Computed values

- zinc-blende AlP (F-43m), (110) surface, 9.7 Å film: rSCAN ionization potential 6.05 eV
- TlInBi2F8 (Cm): DFT-PBEsol (remark: doubtful: it includes the strain energy of another functional's geometry) formation energy -2.09 eV/atom
- SiO2 (Cc), (010) surface, 8.7 Å film: HSE06@PBE ionization potential 7.78 eV [measured: SiO2 (amorphous): ionisation energy 9.4 eV]
- 4H-SiC, (10-10) surface, 8.0 Å thick hydrogen-passivated film: PBE0@PBE electron affinity 1.55 eV
- Cu3Al (Pmmn), (001) surface, 4.6 Å film: DFT-r2SCAN (remark: doubtful) density of states within about 0.2 eV of the Fermi level 0.352 states/eV per atom
- Bi2Sb4Te9 (C2/m): PBE+D3(BJ) lattice constant a 20.16 Å, lattice constant b 4.309 Å, lattice constant c 14.11 Å, density 7.061 g/cm³, mean distance to the nearest neighbour 3.041 Å, β of the conventional cell 128.0 °
- NaCl-type CrTe, (001) surface, film thickness 11.4 Å: DFT-PBE work function 4.28 eV
- Sb4Se5S (Pmn21), sheet, 2 layers: HSE06@PBE calculated smallest direct gap 1.478 eV
- Mg2Zn4S3Te3 (Cm), (010) surface, film thickness 6.2 Å: PBEsol+D3(BJ) ionization potential 5.88 eV
- SnSb2Te4 (R-3m): DFT-HSE06 calculated smallest direct gap 0.441 eV
- InGaS2 (R3m): PBE+D3(BJ) lattice constant a 3.722 Å, lattice constant c 23.58 Å
- LiAg2Cd (Fm-3m), neutral lithium antisite on the cadmium site, periodic cell with 32 atoms: DFT-PBE density of states within about 0.4 eV of the Fermi level 0.311 states/eV per atom
- Zr3Cu2Pd2Si2 (Amm2): DFT-PBE (remark: doubtful: it includes the strain energy of another functional's geometry) energy of mixing from Zr3Cu4Si2 and Zr3Pd4Si2 in the P31m structure -39.76 meV/atom
- Mo2CrN3 (P-6m2): DFT (LDA) density of states within about 0.4 eV of the Fermi level 0.642 states/eV per atom
- MoP (P3m1), sulfur substitutional on phosphorus, on 1 of 18 sublattice sites: DFT-PBEsol density of states within about 0.4 eV of the Fermi level 0.396 states/eV per atom
- KAuCl4 (I4/mcm), (100) surface, 7.1 Å film: DFT (LDA) mean distance to the nearest neighbour 2.417 Å, distance between the film's outermost nuclei 5.837 Å, shortest distance between two atoms 2.281 Å